## monoclinic Au1 Cs2 H2 [P2$_{1}$/m]
r2SCAN+rVV10 results
ΔE$_{f}$: -0.27 eV/atom

## 15R-silicon carbide
DFT-r2SCAN results
ΔE$_{f}$: -0.30 eV/atom
expt.: formation enthalpy = -65.6 kJ/mol (15R, 298 K)

## CrV3O9 [C2/c]
DFT-r2SCAN results
ΔE$_{f}$: -2.49 eV/atom

## orthorhombic ordered BeSe$_{0.75}$S$_{0.25}$ [Pmn2$_{1}$]
DFT-HSE06 results
ΔE$_{f}$: -0.99 eV/atom

## orthorhombic Ca1 O4 Si1 Zn1 [Pnma]
DFT-r2SCAN results
ΔE$_{f}$: -2.78 eV/atom

## monoclinic La1 O4 Y1 [P2$_{1}$/m]
DFT-r2SCAN results
ΔE$_{f}$: -3.17 eV/atom

## TiAl12 [Im-3]
DFT-r2SCAN results
ΔE$_{f}$: -0.06 eV/atom

## tetragonal Bi1 Br4 Fe1 [P4/nnc]
DFT-r2SCAN results
ΔE$_{f}$: -0.70 eV/atom

## trigonal C9 Gd1 Hf16 Mn1 N36 [P3]
DFT-r2SCAN results
ΔE$_{f}$: -1.21 eV/atom

## trigonal Al2 O6 W1 [P321]
DFT-r2SCAN results
ΔE$_{f}$: -2.79 eV/atom

## monoclinic ordered YGe$_{0.125}$Si$_{0.875}$ [C2]
DFT-r2SCAN results
ΔE$_{f}$: -0.91 eV/atom

## KLa2Te3 [Immm]
r2SCAN+rVV10 results
ΔE$_{f}$: -1.74 eV/atom

## monoclinic ordered AgAu$_{2}$Ga$_{1.5}$Al$_{1.5}$O$_{6}$ [P2/m]
DFT-HSE06 results
ΔE$_{f}$: -1.60 eV/atom

## Fe2GaB2H [Cmmm]
DFT-r2SCAN results
ΔE$_{f}$: 0.04 eV/atom

## LaMnTi2O6 [P42/nmc]
DFT-r2SCAN results
ΔE$_{f}$: -3.17 eV/atom

## rhombohedral B12 Hf5 [R$\bar{3}$m]
DFT-r2SCAN results
ΔE$_{f}$: -0.79 eV/atom